Calculated properties

When C (carbon) (Fd-3m) (shear plane (111), shear direction [-1-12], remaining stresses zero) is calculated with RPBE (remark: not checked against measurements; the crystal gives way abruptly), the engineering shear strain at peak shear stress is 27.6 %.
We ran RPBE on Mo (molybdenum) (Im-3m) (shear plane (112), shear direction [-1-11], remaining stresses zero) (remark: not checked against measurements) and found that its engineering shear strain at peak shear stress is 17.5 %.
When SiC (silicon carbide) (P63mc) (4H phase, sheared along [2-1-10] on (0001), remaining stresses zero) is calculated with RPBE (remark: not checked against measurements), the engineering shear strain at peak shear stress is 31.5 %.
When TiSi2 (Fddd) (C54 structure, axes b < a < c, in shear on (001) along [100], other stresses relaxed) is calculated with RPBE (remark: not checked against measurements), the engineering shear strain at peak shear stress is 24.5 %.